{"formula": "the reactant complex of the gas-phase protolysis WO(OH)2Cl2 + H2O → WO(OH)3Cl + HCl", "case": "singlet", "xc": "ωB97M-V//ωB97X-D3(BJ)", "remark": "not checked against measurements", "H(298 K) − ΣH(free reactants, 298 K) [kJ/mol]": -54.7}
{"formula": "product complex of the gas-phase ligand exchange Zr(N(CH3)2)4 + Si2H6 → ZrH(N(CH3)2)3 + CH3N(CH3)SiH2SiH3", "case": "in the singlet electronic state", "xc": "ωB97M-V//ωB97X-D3(BJ)", "remark": "not checked against measurements", "H(298 K) − ΣH(free reactants, 298 K) [kJ/mol]": -4.5}
{"formula": "reactant complex of the gas-phase reaction HfCpCl3 + Si(OH)(OSiH3)3 → Hf(OH)Cl3 + Si(OSiH3)3(cyclo[CHCHCHCHCH])", "case": "singlet; second reactant: a molecular model of a lone silanol; surface modeled: silica", "xc": "ωB97M-V//ωB97X-D3(BJ)", "remark": "not checked against measurements", "H(298 K) − ΣH(free reactants, 298 K) [kJ/mol]": -65.2}
{"formula": "product complex for the gas-phase protonolysis reaction NbH3Cl2 + H2 → NbH4Cl + HCl", "case": "in the singlet electronic state", "xc": "r²SCAN-D4//ωB97X-D3(BJ)", "remark": "not checked against measurements", "H(298 K) − ΣH(free reactants, 298 K) [kJ/mol]": 156.4}
{"formula": "an intermediate of the gas-phase protolysis Ti(CH3)2Cp2 + HI → Ti(CH3)Cp2I + CH4", "case": "singlet, whose only reacting bonds are the old Ti-C and the new H-C", "xc": "r²SCAN-D4//ωB97X-D3(BJ)", "remark": "not checked against measurements", "H(298 K) − ΣH(free reactants, 298 K) [kJ/mol]": -46.6}
{"formula": "reactant complex (RC) of the protolysis Ru(NH2)2Cl2(g) + NH3(g) → Ru(NH2)3Cl(g) + HCl(g)", "case": "in the singlet electronic state", "xc": "PW6B95-D3(BJ)//ωB97X-D3(BJ)", "remark": "not checked against measurements", "H(298 K) − ΣH(free reactants, 298 K) [kJ/mol]": -125.1}
{"formula": "the product complex of the gas-phase ligand exchange Ta(CH3)Cl4 + Al(CH3)3 → Ta(CH3)2Cl3 + Al(CH3)2Cl", "case": "singlet", "xc": "PW6B95-D3(BJ)//ωB97X-D3(BJ)", "remark": "not checked against measurements", "H(298 K) − ΣH(free reactants, 298 K) [kJ/mol]": -94.2}
{"formula": "the product complex of the gas-phase ligand exchange Ti(CH3)2Cl2 + Al(CH3)3 → Ti(CH3)3Cl + Al(CH3)2Cl", "case": "singlet", "xc": "r²SCAN-D4//ωB97X-D3(BJ)", "remark": "not checked against measurements", "H(298 K) − ΣH(free reactants, 298 K) [kJ/mol]": -47.6}
{"formula": "reactant complex of the gas-phase reaction MoO2(acac)2 + C6H5OH → MoO(OC6H5)(acac)2(OH)", "case": "singlet; second reactant: a molecular model of a phenolic hydroxyl; surface modeled: an oxidised carbon mask, or a resist; acac: acetylacetonate", "xc": "ωB97M-V//ωB97X-D3(BJ)", "remark": "not checked against measurements", "H(298 K) − ΣH(free reactants, 298 K) [kJ/mol]": -52.6}
{"formula": "reactant complex of the gas-phase ligand exchange ScCp2Cl + SiH3N(CH3)2 → Sc(N(CH3)2)Cp2 + SiH3Cl", "case": "in the singlet electronic state", "xc": "ωB97M-V//ωB97X-D3(BJ)", "remark": "not checked against measurements", "H(298 K) − ΣH(free reactants, 298 K) [kJ/mol]": -64.7}
{"formula": "the reactant complex of the gas-phase abstraction Ru(CH2CHCHCH2)(PhEt) + F → Ru(cyclo[C(CHCH3)CHCHCHCHCH])(CH2CHCHCH2) + HF", "case": "doublet; PhEt: ethylbenzene", "xc": "PW6B95-D3(BJ)//ωB97X-D3(BJ)", "remark": "not checked against measurements", "H(298 K) − ΣH(free reactants, 298 K) [kJ/mol]": -240.1}
{"formula": "reactant complex (RC) of the protolysis WBr5(g) + N2H4(g) → W(NH2NH)Br4(g) + HBr(g)", "case": "calculated as a doublet", "xc": "r²SCAN-D4//ωB97X-D3(BJ)", "remark": "not checked against measurements; strong spin-orbit coupling is left out", "H(298 K) − ΣH(free reactants, 298 K) [kJ/mol]": -121.8}
{"formula": "TiF3···GeH3F product complex formed by gas-phase abstraction from TiF4 by GeH3", "case": "calculated as a doublet", "xc": "PW6B95-D3(BJ)//ωB97X-D3(BJ)", "remark": "not checked against measurements", "H(298 K) − ΣH(free reactants, 298 K) [kJ/mol]": -60.1}
{"formula": "product complex (PC) for the ligand exchange SiBr4(g) + In(CH3)3(g) → SiBr3CH3(g) + In(CH3)2Br(g)", "case": "in the singlet electronic state", "xc": "PBE0-D3(BJ)//ωB97X-D3(BJ)", "remark": "not checked against measurements", "H(298 K) − ΣH(free reactants, 298 K) [kJ/mol]": -149.7}
{"formula": "the product complex of the gas-phase ligand exchange Al(CH3)2Cl + SiH2I2 → Al(CH3)ClI + SiH2ICH3", "case": "singlet", "xc": "ωB97M-V//ωB97X-D3(BJ)", "remark": "not checked against measurements", "H(298 K) − ΣH(free reactants, 298 K) [kJ/mol]": -118.9}
{"formula": "reactant complex of the gas-phase abstraction Pt(MeCp)(CH3)3 + O → Pt(MeCp)(CH2)(CH3)2 + OH", "case": "on the triplet surface", "xc": "ωB97M-V//ωB97X-D3(BJ)", "remark": "not checked against measurements", "H(298 K) − ΣH(free reactants, 298 K) [kJ/mol]": -48.0}
{"formula": "intermediate of the gas-phase ligand exchange Hf(N(CH3)2)4 + AlI3 → Hf(N(CH3)2)3I + Al(N(CH3)2)I2", "case": "2S+1 = 1, bonds present: old and new, off-path structure", "xc": "ωB97M-V//ωB97X-D3(BJ)", "remark": "not checked against measurements", "H(298 K) − ΣH(free reactants, 298 K) [kJ/mol]": -200.1}
{"formula": "the reactant complex of the gas-phase ligand exchange TiH2Br2 + AlH3 → TiH3Br + AlH2Br", "case": "singlet", "xc": "r²SCAN-D4//ωB97X-D3(BJ)", "remark": "not checked against measurements", "H(298 K) − ΣH(free reactants, 298 K) [kJ/mol]": -170.2}
{"formula": "reactant complex of the gas-phase abstraction Ni(dmap)2 + CH3 → Ni(CH3N(CH2)CH2CH(CH3)O)(dmap) + CH4", "case": "doublet; dmap: 1-dimethylamino-2-propoxide", "xc": "r²SCAN-D4//ωB97X-D3(BJ)", "remark": "not checked against measurements", "H(298 K) − ΣH(free reactants, 298 K) [kJ/mol]": -9.6}
{"formula": "product complex of the gas-phase ligand exchange TiCpCl3 + AlH3 → TiHCl3 + AlH2Cp", "case": "in the singlet electronic state", "xc": "r²SCAN-D4//ωB97X-D3(BJ)", "remark": "not checked against measurements", "H(298 K) − ΣH(free reactants, 298 K) [kJ/mol]": -6.7}
{"formula": "intermediate in the gas-phase exchange of ligands between Ta(CH3O)5 and SiH2Cl2 to give Ta(CH3O)4Cl and SiH2ClOCH3", "case": "singlet, with both the reactant and the product bonds", "xc": "ωB97M-V//ωB97X-D3(BJ)", "remark": "not checked against measurements", "H(298 K) − ΣH(free reactants, 298 K) [kJ/mol]": -43.3}
{"formula": "pre-reaction complex of the gas-phase insertion IrCl(CO)3 + SiF2 → Ir(SiClF2)(CO)3", "case": "in the singlet electronic state", "xc": "ωB97M-V//ωB97X-D3(BJ)", "remark": "not checked against measurements", "H(298 K) − ΣH(free reactants, 298 K) [kJ/mol]": -76.9}
{"formula": "product complex for the gas-phase protonolysis reaction Ni(CH2CHCH2)2 + CH3SH → Ni(CH2CHCH2)(CH3S) + CH3CHCH2", "case": "in the singlet electronic state", "xc": "PW6B95-D3(BJ)//ωB97X-D3(BJ)", "remark": "not checked against measurements", "H(298 K) − ΣH(free reactants, 298 K) [kJ/mol]": -64.6}
{"formula": "ReF5···CH3F product complex formed by gas-phase abstraction from ReF6 by CH3", "case": "on the triplet surface", "xc": "PW6B95-D3(BJ)//ωB97X-D3(BJ) (ωB97X-V for some structures)", "remark": "not checked against measurements; strong spin-orbit coupling is left out", "H(298 K) − ΣH(free reactants, 298 K) [kJ/mol]": -161.7}
{"formula": "product complex of the gas-phase ligand exchange Hf(N(CH3)2)4 + SiH(CH3)3 → HfH(N(CH3)2)3 + Si(CH3)3(N(CH3)2)", "case": "in the singlet electronic state", "xc": "ωB97M-V//ωB97X-D3(BJ)", "remark": "not checked against measurements", "H(298 K) − ΣH(free reactants, 298 K) [kJ/mol]": -12.9}
{"formula": "prereaction complex for the ligand exchange HfH2I2(g) + SiH4(g) → HfH3I(g) + SiH3I(g)", "case": "in the singlet electronic state", "xc": "r²SCAN-D4//ωB97X-D3(BJ)", "remark": "not checked against measurements", "H(298 K) − ΣH(free reactants, 298 K) [kJ/mol]": -39.1}
{"formula": "product complex (PC) for the ligand exchange Ti(CH3)F3(g) + Al(CH3)3(g) → Ti(CH3)2F2(g) + Al(CH3)2F(g)", "case": "in the singlet electronic state", "xc": "PBE0-D3(BJ)//ωB97X-D3(BJ)", "remark": "not checked against measurements", "H(298 K) − ΣH(free reactants, 298 K) [kJ/mol]": -108.3}
{"formula": "reactant adduct of the vapor-phase abstraction step Al(CH3)3 + O → Al(CH2)(CH3)2 + OH", "case": "on the triplet surface", "xc": "r²SCAN-D4//ωB97X-D3(BJ)", "remark": "not checked against measurements", "H(298 K) − ΣH(free reactants, 298 K) [kJ/mol]": -196.1}
{"formula": "intermediate in the gas-phase exchange of ligands between WH3(O)Cl and BH3 to give WH4(O) and BH2Cl", "case": "singlet, with both the reactant and the product bonds", "xc": "PW6B95-D3(BJ)//ωB97X-D3(BJ)", "remark": "not checked against measurements", "H(298 K) − ΣH(free reactants, 298 K) [kJ/mol]": -104.3}
{"formula": "product complex of the gas-phase protolysis Nb((CH3)3CN)(N(CH3)2)3 + (CH3)2NNH2 → Nb(CH3N(CH3)NH)((CH3)3CN)(N(CH3)2)2 + HN(CH3)2", "case": "in the singlet electronic state", "xc": "PBE0-D3(BJ)//ωB97X-D3(BJ)", "remark": "not checked against measurements", "H(298 K) − ΣH(free reactants, 298 K) [kJ/mol]": -58.6}
{"formula": "product complex of the gas-phase ligand exchange MoO2(acac)2 + Al(CH3)3 → MoO2(acac)(CH3) + Al(acac)(CH3)2", "case": "singlet; acac: acetylacetonate", "xc": "ωB97M-V//ωB97X-D3(BJ)", "remark": "not checked against measurements", "H(298 K) − ΣH(free reactants, 298 K) [kJ/mol]": -170.6}
{"formula": "prereaction complex for the ligand exchange NiCl2(g) + SiH2I2(g) → NiClI(g) + SiH2ClI(g)", "case": "on the triplet surface", "xc": "r²SCAN-D4//ωB97X-D3(BJ)", "remark": "not checked against measurements", "H(298 K) − ΣH(free reactants, 298 K) [kJ/mol]": -52.5}